First-principles data

| compound | symmetry | system | functional | remark | result |
|---|---|---|---|---|---|
| (1 1 0) Ge₂N₂O surface | Cmc2₁, No. 36 | film 4.9 angstroms in thickness | DFT-LDA | - | electron affinity χ 4.81 eV |
| Cd₂Cl₆Zn | C2/m, No. 12 | - | PBEsol+D3(BJ) | - | average electron effective mass 0.36 mₑ |
| InGaAl2O6 | Cm | neutral Ga-on-Al antisite (4-fold site), 30-atom cell | HSE06@PBE | - | calculated largest eigenvalue gap in the neighborhood of the Fermi level 4.145 eV; calculated energy gap between occupied and unoccupied states 4.145 eV |
| (1 0 0) Al₄Sr surface | I4/mmm, No. 139 | film 8.8 angstroms in thickness | r2SCAN meta-GGA | - | γ_surf 0.87 J m-2 |
| Ge4SiC | P3m1 | neutral C vacancy, 24-atom cell, from the pure elements | MACE-MPA-0 (machine-learned potential) | - | formation energy E_f -0.94 eV |
| (112̄0) ClFSr surface | P6₃/mmc, No. 194 | film 4.1 angstroms in thickness | PBE+D3 | - | valence band maximum below the vacuum level 7.25 eV |
| Sn2GeSeTe2 | P3m1 | - | GGA-PBEsol | - | C13 29.34 GPa; C33 53.64 GPa; C44 38.38 GPa; νH 0.233 |
| CSi₇ | Amm2, No. 38 | neutral point defect V_{Si} (site 2 of 5), 32-atom supercell, C-rich conditions | GGA-PBE | - | formation energy E_f 1.68 eV |
| ordered MgSe₀.₅S₀.₅ | Cm, No. 8 | - | GGA-PBEsol | - | Debye temperature from elastic constants 280.9 K |
| Zn2Al3 | - | (010) film, about 14 Å thick ({110} on the underlying cubic axes) | GGA-PBEsol | doubtful | density of states within about 0.2 eV of the Fermi energy 0.348 states/eV per atom |
| WMoS2Te2 | P-6m2 | neutral S vacancy, 24-atom cell, from the pure elements | PBE+D3(BJ) | - | formation energy E_f 4.03 eV |
| P₄Sr₃ | Cc, No. 9 | point defect Se_{P} (8-fold site), substituted fraction x = 1/16 | HSEsol | doubtful | M_tot per cell 0.000 μB; maximum spin magnetic moment on a single atom 0.000 μB |